WMoS3Se [R3m] was studied in rev-vdW-DF2, where its harmonic mean of the directional hole effective masses equals 0.794 mₑ.
SrAu₂ [P6/mmm, hexagonal] was studied in PBE+D3(BJ), where its ΘD (elastic) equals 158.7 K.
Within MS2, niobium phosphide (NbP) [Fm3̄m, cubic] is found to have a near-Fermi-level density of states (DOS, window half-width ≈ 0.2 eV) of 0.744 states/eV per atom and an average Fermi velocity of 6.778 10⁵ m/s.
BeZnSe2 [P3m1] (+1.5% shear strain between [0001] and [11-20]) was studied in revPBE (remark: doubtful; without LO-TO splitting), where its highest phonon wavenumber at q = 0 (without LO–TO splitting) equals 666 cm⁻¹.
titanium orthosilicate (TiSiO₄) [C2, monoclinic] ((010) biaxial strain, ε = -1%) was studied in DFT (PBEsol), where its calculated direct band gap equals 3.551 eV.
Within PET-OMat-S (machine-learned potential), GePbCSn [P3m1] is found to have a ΔEf of 0.79 eV per atom.
Within MACE-MPA-0 (machine-learned potential), HfNb₃S₈ [Cmmm, orthorhombic] is found to have a polycrystalline shear modulus in the Voigt-Reuss-Hill approximation of 40.20 GPa and a Hill Young's modulus EH of 104.9 GPa.
Within HSE06 hybrid DFT, B₂S₂Te [I4₁md, tetragonal] (under uniaxial strain of -2.4% in the [110] direction) is found to have a calculated band gap of 2.59 eV.
Within DFT (PBE), YSc₂InN₄ [I4/mmm, tetragonal] (under uniaxial strain of -0.8% in the [110] direction) is found to have a calculated band gap of 0.69 eV.
Cu₃Co₂Ni [P4/mmm, tetragonal] was studied in DFT (PBE), where its near-Fermi-level density of states (DOS, window half-width ≈ 0.2 eV) equals 1.111 states/eV per atom, its DOS spin polarization near EF equals -59.59 % and its largest atomic spin magnetic moment equals 1.709 μ_B.
ordered MgS₀.₅Se₀.₅ [P3m1, trigonal] was studied in DFT (PBE), where its calculated band gap equals 2.76 eV.
TaNb₂CN₂ [C2, monoclinic] ((100) biaxial strain, ε = +3.6%) was studied in PET-OMat-S (machine-learned potential), where its E(ε) − E(0) equals 48.09 meV atom⁻¹ and its average in-plane normal stress (+ tensile, − compressive) equals 18.41 GPa.